First-principles data

Formula	Symmetry	Case	Theory	Remark	Mean electron effective mass [m_e]
CuC₄N₂H₄Cl₂	C2/m, monoclinic	-	r2SCAN+D3(BJ)-ATM	doubtful	3.06
Cd4ZnS3Se2	Cm	-	DFT (PBEsol)	-	0.09
InAgTeS	I2₁2₁2₁, orthorhombic	-	DFT (PBEsol)	doubtful: the gap is so narrow that the bands may be inverted	0.04
TiZrHfSiO₈	I4̄, tetragonal	-	r2SCAN meta-GGA	-	2.46
Rb5AgAs2	R-3m	-	r2SCAN+rVV10+SOC	-	0.21
ThOHCl	R3̄m, rhombohedral	2D form, 1-layer	HISS	-	3.41
YHBrI	P3̄m1, trigonal	2D form, 1-layer	HISS+SOC	-	2.25
Ga₆InAlTe₄Se₄	P1, triclinic	-	TM	-	0.15
BrCl	Cmcm	-	rev-vdW-DF2	-	1.53
LiCsTeCl₆	P312, trigonal	-	AM05	-	1.91
AuTlI₆	C2/m, monoclinic	-	vdW-DF2	-	0.30
Bi₃AgO₄Br₂	Amm2, orthorhombic	-	vdW-DF2	-	0.41
CdNa₂Br₂Cl₂	Cmmm, orthorhombic	-	WC	-	0.37
YScAl2N4	R3m	-	r2SCAN meta-GGA	-	0.35
SrCa3Cd4P6	Cm	-	r2SCAN meta-GGA	-	0.28
FrRuF6	R-3m	-	HISS	doubtful	6.73
CdSnHg2Se4	Pmn21	-	r2SCAN+SOC	-	0.39
ordered InSe₀.₅S₀.₅	Imm2, orthorhombic	2D form, 1-layer	HSE06+D3(BJ)	-	0.22
In₂Pd₄Ti₃ZrSb₂	C2, monoclinic	-	HSE12	doubtful	0.82
SnAu₂SrSeS₃	P1, triclinic	-	MVS	-	0.40
SrBa₂S₃	P3̄m1, trigonal	-	SCAN	-	0.44
PbF3	Fm-3m	-	DFT-LDA	-	0.35
Rb2TiBrCl5	I4mm	-	DFT (PBEsol)	doubtful	2.08
SrO₃	Aea2, orthorhombic	-	HSE12	-	1.03
SnGe₄S₂Se₃	R3m, rhombohedral	-	r2SCAN meta-GGA	doubtful: the gap is so narrow that the bands may be inverted	0.14
InRhNbLi	F4̄3m, cubic	-	BLYP	doubtful	0.27
Ba₃NF₃	P2₁/m, monoclinic	-	DFT-LDA	-	0.67
VTa₂O₆	C2/m, monoclinic	-	AK13	doubtful	1.44
Bi₂PbCaAs₂O₁₂	C2, monoclinic	-	DFT (PBEsol)	-	0.70
hexagonal perovskite Nb₄Ba₅O₁₅	-	-	DFT (PBEsol)	-	0.90
Pb₄SeTeS₂	Cmmm, orthorhombic	-	TASK	doubtful	0.21
HgP₂	Pna2₁, orthorhombic	-	GAM	doubtful	0.26